Simulation summary

| Crystal | Symmetry | System | Functional | Remark | Result |
|---|---|---|---|---|---|
| iron(III) tantalate (FeTaO4) | C2/m | - | r2SCAN meta-GGA | - | D_calc 6.489 g/cm^3; ⟨d_NN⟩ 1.908 Å; lattice parameter a 12.58 Å; unit-cell parameter b 3.849 Å; unit-cell edge length c 6.664 Å; lattice angle β of the conventional cell 107.4 deg |
| ordered AlP0.4As0.2Sb0.4(100) surface | Imm2 | d_slab = 6.1 Å | HISS+SOC | - | theoretical electronic band gap 0.89 eV |
| Sc5Ti3N8 | R-3m | neutral Ti antisite on the Sc site (Ti_Sc) (site 3 of 3), 32-site supercell | HSEsol | - | density of electronic states g(E) within roughly 0.4 eV on either side of the Fermi level 0.217 states/eV per atom |
| Sr3SnGe2F18 | Immm | - | r2SCAN meta-GGA | - | mixing energy relative to SrSnF6 and SrGeF6 in the Fm-3m structure 4.140 meV/atom |
| delta-Al3Ni2 | P-3m1 | Pb substituting for Al (11-fold site), 1 in 18 | HSE06 hybrid DFT | - | ΔE_sub 1.63 eV |
| Ta2RuPt(001) surface | C2/m | d_slab = 14.5 Å | r2SCAN meta-GGA | - | vacuum work function 4.27 eV |
| Fe5CoNi4 | - | (110) thin film, t_film ≈ 8 Å, surface ∥ parent {310}_tet, Pd replacing the outermost Fe | HSE06 hybrid DFT | - | maximum site-projected spin moment 3.376 μB |
| PdAg2(001) surface | Pnma | d_slab = 9.1 Å | r2SCAN meta-GGA | - | E_surf 1.15 J/m^2 |
| AlB2-type vanadium diboride | - | N substitutional on B (N_B), 1/16 substitution | HSE06 hybrid DFT | - | ΔE_sub 4.27 eV |
| VMoF6 | R-3 | - | LDA+U | doubtful | hole effective mass (harmonic mean over directions) 7.045 m_e |
| Ru2NiCu | P4/mmm | - | SevenNet-l3i5 (machine-learned potential) | - | enthalpy of formation 0.24 eV atom⁻¹ |
| Ca3LaSn12 | P4/mmm | neutral N interstitial (N_i), vs. pure elements, 32 atoms/cell | DFT-LDA | doubtful: it includes the strain energy of another functional's geometry | formation enthalpy 0.40 eV |
| SrCa5Mg4 | P4/mmm | - | HSE06 hybrid DFT | - | density of electronic states g(E) within roughly 0.4 eV on either side of the Fermi level 0.774 states/eV per atom |
| CuSbTe | Pnma | - | SCAN+rVV10 | doubtful: it includes the strain energy of another functional's geometry | enthalpy of formation -0.03 eV atom⁻¹ |
| CrNi5 | P-62m | (10-10) surface, 3.7 Å film | DFT (PBEsol) | - | E_surf 2.84 J/m^2 |
| Ta13Nb3 | Amm2 | neutral Nb vacancy (next to 2 Nb and 6 Ta), 32-atom cell, Ta-rich | HSE06 hybrid DFT | doubtful: it includes the strain energy of another functional's geometry | formation enthalpy 2.91 eV |
| Y6AuAg5 | P2/m | La substitutional on Y (La_Y) (14-fold site), 1/12 substitution | r2SCAN+SOC | - | density of electronic states g(E) within roughly 0.4 eV on either side of the Fermi level 0.682 states/eV per atom |
| ordered Mg1.75Cd0.25Si | P-43m | - | DFT (PBEsol) | - | enthalpy of formation -0.12 eV atom⁻¹ |
| VNiP | P-62m | Se substituting for P (3-fold site), 1 in 9 | DFT (PBEsol) | - | density of electronic states g(E) within roughly 0.4 eV on either side of the Fermi level 0.946 states/eV per atom |
| K3Ba6Bi2SbO3 | C2/m | - | HSE06 hybrid DFT | - | mixing energy relative to KBa2BiO and KBa2SbO in the P4/mmm structure 0.373 meV/atom |
| NaLi2LaBi2 | C2/m | Mg substitutional on Na (Mg_Na), 1/4 substitution | r2SCAN meta-GGA | - | lattice parameter a 8.312 Å; unit-cell parameter b 4.806 Å; unit-cell edge length c 7.697 Å; mean dopant-site bond length (CN = 14) 3.273 Å; volumetric strain based on volume per atom -1.511 % |
| SrMnZrN3 | P21/m | - | HSE06 hybrid DFT | doubtful: it includes the strain energy of another functional's geometry | enthalpy of formation -0.82 eV atom⁻¹ |
| copper sulfate (CuSO4) | P-42c | N substitutional on O (N_O), 1/16 substitution | mBEEF | - | total magnetic moment per cell 3 μB; maximum site-projected spin moment 0.689 μB |
| Ti5ZnSb2(101) surface | I4/mcm | d_slab = 4.6 Å | DFT (PBEsol) | - | density of electronic states g(E) within roughly 0.2 eV on either side of the Fermi level 1.344 states/eV per atom |
| copper aluminum diselenide (CuAlSe2) | R3m | (11-20) surface, d_slab = 11.9 Å | DFT (PBEsol) | - | electron affinity (EA) 4.37 eV |
| Ti4RuAlN2 | P-6m2 | Sn substituting for Ru, 1 in 4 | HSE06 hybrid DFT | doubtful | ΔE_sub -0.23 eV |
| C16 Al2Cu | - | - | r2SCAN meta-GGA | - | density of electronic states g(E) within roughly 0.2 eV on either side of the Fermi level 0.319 states/eV per atom |
| ordered Ag2CuAl3.5In0.5 | Cm | pair arrangement: intermediate | DFT (PBEsol) | - | density of electronic states g(E) within roughly 0.4 eV on either side of the Fermi level 0.349 states/eV per atom; E_int of the pair (< 0 for attraction) 0.027 eV |
| TaTiMoAl8Ni | P3m1 | - | EAM (force field) | doubtful: it relaxed to a cell whose proportions differ from the given one's by over 8% | C44 29.16 GPa; highest phonon frequency at q = 0 for the cell used in the calculation 425.6 1/cm; mixing energy relative to Ta2MoAl8Ni and Ti2MoAl8Ni in the P3m1 structure 19.90 meV/atom; VRH Poisson's ratio 0.363; polycrystalline longitudinal elastic wave velocity v_l 5.221 km/s; speed of sound (shear waves, polycrystal) 2.422 km/s |
| Zr4N(110) surface | Cmce | d_slab = 11.1 Å | MS-B86bl | - | density of electronic states g(E) within roughly 0.2 eV on either side of the Fermi level 0.935 states/eV per atom |
| YAgOSe(11-20) surface | R-3m | d_slab = 5.9 Å | HSE06 hybrid DFT | - | ⟨d_NN⟩ 2.388 Å; film thickness (nucleus to nucleus) 4.835 Å; min. internuclear distance 2.136 Å |
| Na2CdMnCl6 | R3 | - | DFT (PBEsol) | - | maximum site-projected spin moment 4.399 μB |